Calculated properties

According to harmonic transition-state theory on optB88-vdW//rev-vdW-DF2, Ta(CH3)3Cl2* + H* → Ta(CH3)3Cl* + HCl* on Si-terminated TaSi2(10-12) with a H precoverage of 13.8 per nm² (surface cell area 1.53 nm²) (remark: the same calculation in rev-vdW-DF2 missed its lab check on clean surfaces' barriers; the surface itself rearranges; the layer rearranges into a higher form than its reference, and a lower one may exist; may be too fast, as any rise to the separated fragments isn't counted) has a 200 °C forward rate constant per site at unit coverages, log10(k/s⁻¹) of -8.9, a 300 °C forward rate constant per site at unit coverages, log10(k/s⁻¹) of -5.0 and a 400 °C forward rate constant per site at unit coverages, log10(k/s⁻¹) of -2.3.
At the harmonic transition-state theory on r2SCAN+rVV10//rev-vdW-DF2 level, the reaction Ir(EtCp)(chd)* → Ir(cyclo[CH2CHCHCHCHCH])(EtCp)* + H* on Ir(111) precovered with 5.6 NH per nm² (1.61 nm² cell, chd: 1,3-cyclohexadiene) (remark: the same calculation in rev-vdW-DF2 missed its lab check on clean surfaces' barriers; the layer rearranges into a lower form than its reference; counts from the reactant's rearranged layer; the search may have missed a lower arrangement of the layer; may be too fast, as any rise to the separated fragments isn't counted) shows a log10 of the forward rate coefficient in s⁻¹ at 200 °C of 2.3, a log10 of the forward rate coefficient in s⁻¹ at 300 °C of 4.2 and a log10 of the forward rate coefficient in s⁻¹ at 400 °C of 5.5.
At the harmonic transition-state theory on r2SCAN+rVV10//rev-vdW-DF2 level, the dissociation of adsorbed HCHO into adsorbed HCO and H on Mo(110) with 1.7 preadsorbed ethylbenzene molecules per nm² (1.75 nm² cell, PhEt: ethylbenzene) (remark: the same calculation in rev-vdW-DF2 missed its lab check on clean surfaces' barriers; the search may have missed a lower arrangement of the layer) shows a log10 of the forward rate coefficient in s⁻¹ at 200 °C of 9.8, a log10 of the forward rate coefficient in s⁻¹ at 300 °C of 10.4, a log10 of the forward rate coefficient in s⁻¹ at 400 °C of 10.8 and a log₁₀(k_−1/s⁻¹), reverse step, per site with θ = 1 for each reacting adsorbate, T = 300 °C of 4.6.
According to harmonic transition-state theory on r2SCAN+rVV10//rev-vdW-DF2, the reaction Co(tmeda)Cl2* + Si* → Co(tmeda)Cl* + SiCl* on Co/Si-terminated CoSi2(110) (tmeda: tetramethylethylenediamine) (remark: the same calculation in rev-vdW-DF2 missed its lab check on barriers) has a 200 °C forward rate constant per site at unit coverages, log10(k/s⁻¹) of 12.2, a 300 °C forward rate constant per site at unit coverages, log10(k/s⁻¹) of 12.4, a 400 °C forward rate constant per site at unit coverages, log10(k/s⁻¹) of 12.5 and a log₁₀(k_−1/s⁻¹), reverse step, per site with θ = 1 for each reacting adsorbate, T = 300 °C of 1.7.
According to harmonic transition-state theory on r2SCAN+rVV10//rev-vdW-DF2, the splitting of surface-bound CH3CH2OH into surface-bound CH3CH2O and H on the rhodium (111) surface already carrying 1.9 cyclopentadienyl ligands per square nanometer (surface cell area 1.57 nm²) (remark: the same calculation in rev-vdW-DF2 missed its lab check on clean surfaces' barriers; the slab's lower magnetic state isn't used) has a log10 of the forward rate coefficient in s⁻¹ at 200 °C of 7.7, a log10 of the forward rate coefficient in s⁻¹ at 300 °C of 8.5, a log10 of the forward rate coefficient in s⁻¹ at 400 °C of 9.1 and a log₁₀(k_−1/s⁻¹), reverse step, per site with θ = 1 for each reacting adsorbate, T = 300 °C of 5.3.
According to harmonic transition-state theory on optB88-vdW//rev-vdW-DF2, SiH3N(CH3)2(ad) → SiH2N(CH3)2(ad) + H(ad) on Co/Si-terminated CoSi(100) precovered with CH2CHCH2 at 3.4 × 10¹⁴ cm⁻² (surface cell area 1.17 nm²) (remark: the same calculation in rev-vdW-DF2 missed its lab check on clean surfaces' barriers; an adsorbed state may be short-lived; it may split as it lands; the barrier may be too high, as the path starts above the reactants' lowest state; the layer rearranges into a higher form than its reference, and a lower one may exist; may be too fast, as any rise to the separated fragments isn't counted) has a log10 of the forward rate coefficient in s⁻¹ at 200 °C of 8.1, a log10 of the forward rate coefficient in s⁻¹ at 300 °C of 8.9 and a log10 of the forward rate coefficient in s⁻¹ at 400 °C of 9.4.
According to harmonic transition-state theory on rev-vdW-DF2, SiF2CH3* dissociation to SiFCH3* + F* at the (111) surface of platinum (remark: this method missed its lab check on barriers) has a log10 of the forward rate coefficient in s⁻¹ at 200 °C of -4.2, a log10 of the forward rate coefficient in s⁻¹ at 300 °C of -1.2, a log10 of the forward rate coefficient in s⁻¹ at 400 °C of 0.9 and a log₁₀(k_−1/s⁻¹), reverse step, per site with θ = 1 for each reacting adsorbate, T = 300 °C of 11.3.
According to harmonic transition-state theory on RPBE//rev-vdW-DF2, the reaction Ru(cod)(CO)3* → Ru(CO)3* + cod* on Ru(0001) precovered with 7.5 CO per nm² (1.59 nm² cell, cod: 1,5-cyclooctadiene) (remark: a ligand is bound by another atom than usual; only an estimate, as no saddle converged; may be too fast, as any rise to the separated fragments isn't counted; the reactant is unbound in this method, so this means little) has a log10 of the forward rate coefficient in s⁻¹ at 200 °C of -17.8, a log10 of the forward rate coefficient in s⁻¹ at 300 °C of -12.4 and a log10 of the forward rate coefficient in s⁻¹ at 400 °C of -8.6.